Computed values

- NbCo3Ga2 (P4/mmm, tetragonal): r²SCAN nearest neighbours (Co–Ga) 2.49 Å, nearest neighbours (Nb–Co) 2.67 Å
- Rb2PbSn2Se4 (C2/m): r²SCAN+rVV10 nearest neighbours (Sn–Se) 2.63 Å, nearest neighbours (Pb–Se) 3.06 Å, nearest neighbours (Rb–Se) 3.36 Å
- Li4GeSe4 (Cmcm, orthorhombic): r²SCAN nearest neighbours (Ge–Se) 2.35 Å, nearest neighbours (Li–Se) 2.47 Å
- HgCrNpO6 (C2/c, monoclinic): r²SCAN nearest neighbours (Cr–O) 1.84 Å, nearest neighbours (Np–O) 1.98 Å, nearest neighbours (Hg–O) 2.07 Å
- CrZnAl2 (I-4m2): r²SCAN nearest neighbours (Cr–Al) 2.68 Å, nearest neighbours (Zn–Al) 2.68 Å
- Sr3Ag4Sn4 (Immm): r²SCAN nearest neighbours (Ag–Sn) 2.71 Å, nearest neighbours (Sr–Ag) 3.54 Å, nearest neighbours (Sr–Sn) 3.54 Å
- LaMg9Zn2 (I41/amd, tetragonal): r²SCAN nearest neighbours (Mg–Zn) 2.85 Å, nearest neighbours (La–Mg) 3.64 Å
- KMnInI4 (P21/m, monoclinic): r²SCAN+U+rVV10 nearest neighbours (Mn–I) 2.69 Å, nearest neighbours (In–I) 3.47 Å, nearest neighbours (K–I) 3.49 Å